Simulation summary

We ran r2SCAN+U on a (01-2) slab of Li2Mn5Si5O16 in No. 1 (remark: may be polar) and found that its γ_surf is 0.98 J m⁻².
We ran r2SCAN+rVV10 on a (001) slab of ErBiCl6 in No. 5 and found that its γ_surf is 0.08 J m⁻².
We ran DFT-r2SCAN on the (201) surface of Mn2Pt5Zn in Pbam and found that its γ_surf is 1.71 J m⁻².
We ran DFT-r2SCAN on a (1-12) slab of SrCaYBiO6 in No. 2 and found that its γ_surf is 1.18 J m⁻².
We ran DFT-PBEsol on a (100) slab of Ti4Zn2O in No. 12 and found that its γ_surf is 1.85 J m⁻².
We ran DFT-r2SCAN on a (111) slab of LiNiNbO4 in No. 95 (remark: may be polar) and found that its γ_surf is 1.10 J m⁻².
We ran DFT-r2SCAN on a (301) slab of MnAu4 in No. 87 and found that its γ_surf is 1.13 J m⁻².
We ran r2SCAN+rVV10 on the (001) surface of LaRhBi2 in P4/nmm and found that its γ_surf is 0.90 J m⁻².
We ran r2SCAN+rVV10 on a (001) slab of Sr4Nb3O10 in No. 139 and found that its γ_surf is 0.96 J m⁻².
When a (10-1) slab of Y2RhZn in No. 11 is calculated with DFT-r2SCAN, the γ_surf is 1.07 J m⁻².
We ran DFT-r2SCAN on the (21-31) surface of Sm2Co15Ga2 in R-3m and found that its γ_surf is 2.02 J m⁻².
When the (10-14) surface of MgHfO3 in R3c is calculated with DFT-r2SCAN (remark: may be polar), the γ_surf is 1.92 J m⁻².
When a (103) slab of CaRh2Ge2 in No. 139 is calculated with DFT (LDA), the γ_surf is 1.43 J m⁻².
We ran r2SCAN+rVV10 on a (211) slab of La2AlGe2 in No. 71 and found that its γ_surf is 1.08 J m⁻².
We ran DFT (LDA) on the (31-2) surface of HfZr2O in C2/c and found that its γ_surf is 2.00 J m⁻².
We ran r2SCAN+rVV10 on the (101) surface of defect chalcopyrite CdGa2Te4 in I-4 (remark: may be polar) and found that its γ_surf is 0.54 J m⁻².
When a (11-20) slab of Nb2Mo3Ga3 in No. 193 is calculated with DFT-r2SCAN, the γ_surf is 1.67 J m⁻².
We ran r2SCAN+rVV10 on a (100) slab of MgCd2S3 in No. 36 and found that its γ_surf is 0.56 J m⁻².
We ran DFT-r2SCAN on a (20-21) slab of Ti2MnFe3 in No. 194 and found that its γ_surf is 2.53 J m⁻².
We ran r2SCAN+rVV10 on the (103) surface of MgZn3Te4 in I-42m and found that its γ_surf is 0.56 J m⁻².
When a (110) slab of Ag2BeSnS4 in No. 121 is calculated with r2SCAN+rVV10, the γ_surf is 0.60 J m⁻².
When the (210) surface of Ca3PdN in Pm-3m is calculated with DFT-r2SCAN, the γ_surf is 0.84 J m⁻².
When a (001) slab of Sc4Te4Se in No. 12 is calculated with DFT-r2SCAN, the γ_surf is 0.29 J m⁻².
When the (210) surface of Heusler Cu2TiIn in Fm-3m is calculated with DFT-r2SCAN, the γ_surf is 1.67 J m⁻².